amorphous InGaZnO4 cooled from the melt at 270 K/ps, O atom (bonded to 1 In and 2 Ga at 1.86 to 2.23 Å), defect-free, melt-quenched sample 3 | LAK on r²SCAN geometries (remark: such values missed their lab check; a learned potential made the glass) | ¹⁷O quadrupolar coupling constant C_Q: 5.04 MHz
TiN(111), with a full layer of O in the places of the next N, and H on one O in three, Cl atom (bonded to Ti of the surface; accepting an H bond from O; one of 2 alike) of reacted Cl2 (split into 2 × Cl (on Ti)), coverage 1.08 per nm² | r²SCAN ΔSCF on r²SCAN+rVV10 geometries (remark: not checked against measurements; an idealized termination; other products may be lower) | Cl 2p3/2 core-level shift (CLS) in binding energy from Cl bonded to Cl in the free Cl2 molecule, after addition of the adsorbate-free work function: -5.89 eV | Cl 2p3/2 XPS shift, initial-state part (ref. Cl bonded to Cl in Cl2 gas, Φ of adsorbate-free surface added): -3.11 eV | screening contribution to the Cl 2p3/2 binding energy shift vs. Cl bonded to Cl in gaseous Cl2 (adsorbate-free surface work function added): -2.78 eV